DFT results

Crystal	Symmetry	System	Functional	Remark	Result
Mo$_{3}$CAs	Cmcm, No. 63	+1.5% biaxial strain in the (001) plane, other dimensions held	HSE06	-	near-Fermi-level density of states (DOS, window half-width ≈ 0.2 eV) 0.580 states/eV per atom; energy difference ΔE with respect to the unstrained lattice 9.669 meV/atom; mean biaxial stress (tension positive) 7.249 GPa
L12 PdCu$_{3}$	Pm$\bar{3}$m, No. 221	+1.5% uniaxial strain along [110], other dimensions held	PBEsol	doubtful: the k-mesh, or the interpolation on it, may be too coarse	near-Fermi-level density of states (DOS, window half-width ≈ 0.2 eV) 0.382 states/eV per atom; ⟨v$_{F}$⟩ 6.853 10⁵ m/s
SrMg2Sb2O8	R-3	-	r²SCAN	-	calculated band-gap energy 2.51 eV
Gd2Mn2O7	C2/m	-	r²SCAN	-	magnetic moment 1.82 μB per atom
Hf$_{3}$AuCu$_{2}$Zn$_{3}$	P$\bar{6}$2m, No. 189	-	MACE-MPA-0 (machine-learned potential)	doubtful: it relaxed to a cell whose proportions differ from the given one's by over 8%	isotropic shear modulus μ (Hill approximation) 39.37 GPa; Young's modulus (Voigt–Reuss–Hill average) 106.8 GPa; elastic stiffness constant C$_{11}$ 184.8 GPa; elastic stiffness constant C$_{12}$ 78.13 GPa; elastic stiffness constant C$_{13}$ 114.6 GPa; elastic stiffness constant C$_{33}$ 130.9 GPa
As$_{3}$N$_{5}$	C2/c, No. 15	at 20 GPa	SCAN	-	direction-averaged hole mass m$_{h}$ (harmonic mean) 0.939 m_e
SrMoS$_{3}$	Pm$\bar{3}$m, No. 221	at 3 GPa	r²SCAN	-	unit cell dimension a 4.706 Å; mass density 4.457 g/cc; average nearest-neighbour interatomic distance 2.548 Å; smallest first-neighbour distance of molybdenum 2.353 Å; maximum distance from Mo to its first-shell neighbors 2.353 Å; dilatation ΔV/V -2.906 %
Ba$_{2}$SrY$_{3}$Ag$_{3}$Sn$_{3}$	Imm2, No. 44	-1% biaxial strain in the (100) plane	PBEsol	-	atomic volume 27.9 Å^3/atom